Computed values

When CaRbCO3F in P-6m2 (with the lattice vectors of RbSrCO3F) is calculated with HSE, the calculated Eg^dir is 5.766 eV.